Computed values

| formula | system | method | remark | result |
|---|---|---|---|---|
| Si(110) with adsorbed H covering the rest of the surface | band of the bend of SiH bonded to three Si (mixed with the wag of PH2 bonded to Si; 7 modes per cell) at the reacting site after the step PH3(g) → PH2* + H* (at two bonded surface atoms (bare Si and bare Si)), 1.3 nm² cell | r2SCAN+rVV10 | not checked against measurements; this method's intensities are noisy on Si and Ge, and weak ones by twofold or more; the product may have lower forms | integrated IR absorption intensity per cell, polarised along the surface normal 6.7 km/mol |
| α-cristobalite SiO2(101) with 4.9 NH2 per nm² | band of the wag of NH2 bonded to Hf and Si (one mode per cell) at the reacting site after the step N-H* + Hf(NEtMe)4 → N-Hf(NEtMe)3* + HNEtMe, 1.6 nm² cell | PBEsol | not checked against measurements; one of several forms of this termination; the product may have lower forms; rough, from few k-points | in-plane infrared intensity Ix + Iy per cell 180 km/mol |